First-principles data

[r2SCAN meta-GGA] monoclinic ZrO2 (space group P21/c), N on O's site next to Sr on Zr's site, charge +3, on the O site with 3 Zr at 2.05 to 2.16 Å: net Bader charge of one oxygen atom located 5.5 Å from the centre of the defect = -1.33 e, net Bader charge of one oxygen atom located 5.6 Å from the centre of the defect = -1.33 e
[r2SCAN meta-GGA] HfSiO4 (space group I4_1/amd), N–H complex (N_O–H_i), charge state +2: net Bader charge of one oxygen atom located 1.7 Å from the centre of the defect = -1.02 e, net Bader charge of one silicon atom located 2.0 Å from the centre of the defect = 3.16 e, 2-atom average of the O net atomic charge (Bader) at 2.3 Å from the defect center = -1.49 e, net Bader charge of one hafnium atom located 2.4 Å from the centre of the defect = 2.67 e, net Bader charge of one oxygen atom located 2.5 Å from the centre of the defect = -1.49 e, net Bader charge of one oxygen atom located 2.6 Å from the centre of the defect = -1.48 e
[r2SCAN on r2SCAN+rVV10 geometries] silylated SiO2 (α-cristobalite, (101) face) with 2.4 –OSi(CH₃)₃ and 2.4 residual OH per nm², O atom (in a molecule with no bond to the surface; bonded to H and C; donating an H bond to O) of intact adsorbed EtCOOH, θ = 0.61 nm⁻² (remark: one of several forms of this termination; at best metastable, as a reacted form is lower): ground-state QTAIM charge of O = -1.27 e, Bader charge of O with the core hole (hole charge included) = -0.79 e, ΔN_Bader of the adsorbate (core-hole state minus ground state, overestimates charge transfer) = 0.11
[r2SCAN on r2SCAN+rVV10 geometries] hydroxyl-covered β-Ga2O3(010) slab with 5.8 terminal and 5.8 bridging OH per nm² of surface, O atom (bonded to H and C, and to Ga of the surface; donating 2 H bonds to O) of intact adsorbed MeOH, θ = 0.73 nm⁻²: ground-state QTAIM charge of O = -1.25 e, Bader charge of O with the core hole (hole charge included) = -0.94 e, ΔN_Bader of the adsorbate (core-hole state minus ground state, overestimates charge transfer) = 0.17
[r2SCAN meta-GGA] baddeleyite-type HfO2, Ba–Cu complex (Ba_Hf–Cu_i), charge -1, atom: O with 2 Hf at 1.99 to 2.11 Å, 1 Cu at 2.04 Å and 1 Ba at 2.46 Å, 2.0 Å from the defect: O Bader charge q (ground state) = -1.27 e, defect-induced change in the Bader charge on oxygen = 0.03 e
[r2SCAN on r2SCAN+rVV10 geometries] hydroxylated (0001) surface of hexagonal La2O3 with 10.0 OH groups per nm², surface O atom (bonded to H and 2 La, and to Hf of the adsorbate; level with the adsorbate-free surface's top heavy atom) beside the adsorbed product of the step O-Hf(NMe2)3* + H2O → O-Hf(NMe2)2(OH)* + HNMe2 (earlier: Hf(NMe2)4 binds at O-H and loses NMe2 as HNMe2), θ = 0.83 nm⁻² (remark: one of several forms of this termination; the surface is metastable, as it has a lower form; the product may have lower forms): ground-state QTAIM charge of O = -1.37 e
[r2SCAN meta-GGA] bixbyite In2O3 (space group Ia-3), Mo–N complex (Mo_In–N_O), charge state +2, at the In site coordinated by 6 O at 2.13–2.23 Å: net Bader charge of one oxygen atom located 3.2 Å from the centre of the defect = -1.28 e, net Bader charge of one oxygen atom located 3.5 Å from the centre of the defect = -1.27 e, 3-atom average of the O net atomic charge (Bader) at 3.6 Å from the defect center = -1.28 e, 2-atom average of the O net atomic charge (Bader) at 3.7 Å from the defect center = -1.27 e, net Bader charge of one indium atom located 3.7 Å from the centre of the defect = 1.93 e, net Bader charge of one indium atom located 3.9 Å from the centre of the defect = 1.93 e
[r2SCAN on r2SCAN+rVV10 geometries] bare Cu2O (111) substrate, O atom (bonded to C; one of 5 alike) of intact adsorbed Mo(CO)6, θ = 0.81 nm⁻² (remark: another termination may be more stable; the surface is metastable, as it has a lower form; partly dissociated, with a bond stretched by over 18%; includes a rearrangement of the slab; a bond of the surface opens; less sure, as electrons probably drifted into a level that the hole pulls down): Bader charge of O with the core hole (hole charge included) = -0.70 e, ΔN_Bader of the adsorbate (core-hole state minus ground state, overestimates charge transfer) = 0.35
[r2SCAN on r2SCAN+rVV10 geometries] hydroxylated α-Al2O3(0001), with 15.3 bridging OH per nm², O atom (in C4H10AlO4; bonded to C and O; accepting an H bond from O) of the adsorbed product of the step O-AlMe(OiPr)* + O3 → O-Al(OiPr)(OOOMe)* (earlier: AlMe2(OiPr) monomer binds at O-H and loses Me as CH4), coverage 0.73 per nm² (remark: the product may have lower forms): ground-state QTAIM charge of O = -0.64 e
[r2SCAN on r2SCAN+rVV10 geometries] non-crystalline Si2N2O with 1.7 NH2, 3.4 OH and 3.4 NH terminations per nm², surface O atom (bonded to H and Si, and to In of the adsorbate; donating an H bond to N; 1.0 Å below the adsorbate-free surface's top heavy atom) beside intact adsorbed InMe3, θ = 0.85 nm⁻² (remark: one small patch, and a learned potential made the glass; the surface is metastable, as it has a lower form): ground-state QTAIM charge of O = -1.48 e, Bader charge of O with the core hole (hole charge included) = -0.91 e
[r2SCAN on r2SCAN+rVV10 geometries] Ir(111)-(2×2) with 0.25 ML of O in fcc sites, surface O atom (bonded to C of the adsorbate; 2.3 Å above the adsorbate-free surface's top heavy atom) beside reacted Cr(CO)6 (split into C4CrO4 (on Ir), CO2 (with O from the slab, with no bond to the surface) and CO (on Ir)), θ = 0.98 nm⁻² (remark: other products may be lower): ground-state QTAIM charge of O = -1.11 e, Bader charge of O with the core hole (hole charge included) = -0.64 e
[r2SCAN meta-GGA] NbSi2 (space group P6_222), O at a vacancy trap on the Nb sublattice, O adjacent to 3 Si: partial charge on oxygen from Bader analysis = -1.73 e, V_Bader(O) = 11.6 Å3
[r2SCAN on r2SCAN+rVV10 geometries] Si(100)-(2×1) with every dimer capped by one OH and one H, the OH groups aligned on one side of the row, O atom (in CH2O; bonded to C, and to Si of the surface) of reacted HCHO (inserted into a surface Si-Si bond), θ = 0.85 nm⁻² (remark: the surface is metastable, as it has a lower form; other products may be lower): ground-state QTAIM charge of O = -1.40 e, Bader charge of O with the core hole (hole charge included) = -0.81 e, ΔN_Bader of the adsorbate (core-hole state minus ground state, overestimates charge transfer) = 0.33
[r2SCAN on r2SCAN+rVV10 geometries] hydroxylated ZnO(10-10) surface of wurtzite with 3.0 terminal OH, 3.0 bridging OH and 3.0 H2O molecules per nm², surface O atom (bonded to H and Zn, and to Mg of the adsorbate; 0.1 Å above the adsorbate-free surface's top heavy atom) beside the adsorbed product of the step O-H* + MgCp2 → O-Mg(C5H5)* + CpH, θ = 0.75 nm⁻² (remark: the product may have lower forms): ground-state QTAIM charge of O = -1.36 e, Bader charge of O with the core hole (hole charge included) = -0.82 e